optB88-vdW predicts that a (10-10) film of Al₄Fe₃Mn₂ (thickness ≈ 14 Å, indices referred to the ordered cell) has a calculated E_gap of 0.0 eV.
r²SCAN+D3(BJ)-ATM gives a N-for-C substitution (site 2 of 3) in C₅GeSi₅Sn (P3, trigonal) (1 of 30 replaced) (remark: doubtful: it includes the strain energy of another functional's geometry) a substitution energy of 0.5 eV.
rev-vdW-DF2 predicts that the (100) surface of Mg2TaN3 (Cmc21) (15.2 Å film) has an electron affinity (EA) of 2.2 eV.
r²SCAN gives La₂Ni₂Zn (C2/m, monoclinic) a cell volume per atom of 20 Å3/atom.
PET-OMat-S (machine-learned potential) gives Al₂CoSi₂ (0 1 0) (C2/m, monoclinic) (thickness t = 7.3 Å) a surface energy of 1.2 J/m².
LDA predicts that a Ga-for-Sn substitution in As₂Rb₂Sn (Ibam, orthorhombic) (10% Ga-doped) (remark: doubtful: the moment doesn't fit the electron count, so bands are partly filled on this k-mesh) has a cell spin magnetic moment of 0.583 μ_B and a maximum site-projected spin moment of 0.108 μ_B.
r²SCAN predicts that a neutral N vacancy (next to 6 Sc) in ordered Sc₀.₅In₀.₅N (Pmmm, orthorhombic) (24-atom simulation cell) has an average outward breathing displacement of the defect's nearest neighbours of 0.089 Å and a largest host-atom relaxation distance of 0.098 Å.
PBEsol predicts that neutral Ni on the Fe site (next to 9 Fe and 3 Mn) in Fe₂MnNi (P3m1, trigonal) (36-atom simulation cell) has an electronic DOS in a window of about ±0.4 eV centered on the Fermi energy of 1.333 states/eV per atom, a spin polarization near E_F of -2.16 %, a cell spin magnetic moment of 12.52 μ_B and a maximum site-projected spin moment of 1.581 μ_B.
r²SCAN predicts that BiKPb (101̄0) (P6₃mc, hexagonal) (thickness t = 16.1 Å) has a mean NN distance of 3.230 Å, a film thickness t from the outermost nuclear positions of 15.43 Å and a shortest interatomic contact of 2.993 Å.
r²SCAN+D3(BJ)-ATM predicts that Ag₂CaSe₄Te (Imma, orthorhombic) has an electronic DOS in a window of about ±0.4 eV centered on the Fermi energy of 0.370 states/eV per atom.
r²SCAN predicts that MgZn5STe4Se (Pm) has an electron effective mass of 0.16 m0.
LDA gives NbWTe4 (P-3m1) an electronic DOS in a window of about ±0.4 eV centered on the Fermi energy of 0.486 states/eV per atom.